First-principles data

the gas-phase ion-pair formation e⁻ + AlF(NH2)2 → Al(NH2)2⁺ + F⁻ + e⁻; PBE0-D3(BJ)//ωB97X-D3(BJ) (remark: not checked against measurements); thermochemical reaction threshold ΔE(0 K) 10.10 eV